According to r²SCAN+D3(BJ), a neutral Br vacancy (next to 1 Cu) in CuZrBr6 in C2 (32-atom cell, from the pure elements) has an E_form of 1.2 eV.
At the PET-MAD-S 1.6+D3(BJ) (machine-learned potential) level, a neutral Cd-on-Zn antisite (site 1 of 2) in MgCdZn2Te4 in I-4 (40-atom cell, from the pure elements) shows an E_form of 0.1 eV.
According to GGA-PBEsol, a neutral Al-site vacancy (V(Al)) in AlCo3Si5 in P-1 (relative to the pure elements, supercell of 36 atoms) has an E_form of 2.1 eV.
According to GGA-PBEsol, a neutral La-on-Co antisite (La(Co)) in Ga6CoLa in P4/mmm (relative to the pure elements, supercell of 32 atoms) has an E_form of 3.7 eV.
According to r²SCAN, a neutral Cd vacancy (site 2 of 3) in Cd3Zn3Se5Te in Cm (36-atom cell, from the pure elements) has an E_form of 3.4 eV.
At the GGA-PBEsol level, a neutral C vacancy in RbCuC2 in P42/mmc (32-atom cell, from the pure elements) shows an E_form of 3.8 eV.
At the PET-OMAD-S (machine-learned potential) level, the neutral Xe interstitial (Xe(i)) in La8Si5As in I-4 (relative to the pure elements, supercell of 28 atoms) shows an E_form of 2.5 eV.
At the HSE level, a neutral Nb-on-Pt antisite (Nb(Pt)) in PtNb6Ge in Pm-3 (relative to the pure elements, supercell of 32 atoms) (remark: doubtful: it includes the strain energy of another functional's geometry) shows an E_form of 1.0 eV.
According to WC, a neutral Cd interstitial in Cd7HgS7Se in Cm (32-atom cell, from the pure elements) (remark: doubtful: it includes the strain energy of another functional's geometry) has an E_form of 0.8 eV.
According to PET-OMat-S+D3(BJ) (machine-learned potential), a neutral lattice vacancy (V(Ge)) (site 1 of 2) in Ge in P42/mnm (relative to the pure elements, supercell of 48 atoms) has an E_form of 2.6 eV.
At the PET-OMat-S (machine-learned potential) level, a neutral vanadium-site vacancy (v(V)) (site 1 of 5) in CuV12Ge3 in Pmmm (relative to the pure elements, supercell of 32 atoms) shows an E_form of 2.1 eV.
At the r²SCAN level, a neutral W-site vacancy (V(W)) (site 1 of 8) in W8NbTa3 in P3m1 (relative to the pure elements, supercell of 36 atoms) shows an E_form of 4.2 eV.